According to GGA-PBEsol, Zr2CTl MAX phase has a bulk modulus B_0 of 128 GPa.
According to r2SCAN+rVV10, Hf2ZrO6 (No. 164) has an electron effective mass of 1.12 m₀.
According to MACE-MPA-0 (machine-learned potential), PdBi2 (No. 58) has an enthalpy of formation of -0.23 eV atom⁻¹.
According to PET-OMAD-S+D3(BJ) (machine-learned potential), NaLiH2 (No. 123) ((001) plane strained biaxially by -1%) has an average volume per atom of 10.0 A^3/atom.
According to PET-MAD-S 1.6 (machine-learned potential), a sheet of NbWS4 (+2% biaxial strain in its plane) has an E(ε) − E(0) of 10.87 meV/atom and a mean in-plane 2D stress (positive = tensile) of 2.717 N/m.
At the GGA-PBE level, Ga (I-43d) shows an electronic DOS in a window of about ±0.2 eV centered on the Fermi energy of 0.426 states/eV per atom.
At the HSE06@PBE level, Cd3Zn3S5Se (P3m1) (+1% uniaxial strain along [11-20]) shows a calculated direct gap E_g,dir of 2.189 eV.
At the PET-OMat-S (machine-learned potential) level, a sheet of Ti2Te3S (-3% biaxial strain in its plane) shows an E(ε) − E(0) of 14.90 meV/atom and a mean in-plane 2D stress (positive = tensile) of -2.108 N/m.
At the GGA-PBE level, rock-salt InN (Fm-3m) (+0.75% biaxial strain in the (001) plane) (remark: doubtful) shows an electronic DOS in a window of about ±0.2 eV centered on the Fermi energy of 0.009 states/eV per atom.
According to HSE06@PBE, In4S5Se (No. 5) (at a pressure of 4 GPa) has a calculated band gap E_g of 1.20 eV.
According to PET-OMAD-S (machine-learned potential), NiAs-type MoN (P63/mmc) (-1.5% uniaxial strain along [1-100]) (remark: without LO-TO splitting) has an ω_max(Γ) of 641 cm⁻¹.
At the LDA level, Ga3N2As (Imm2) (+2.25% shear strain between [100] and [010]) shows an electronic DOS in a window of about ±0.2 eV centered on the Fermi energy of 0.046 states/eV per atom, an E(ε) − E(0) of 1.054 meV/atom and a shear stress of 1.058 GPa.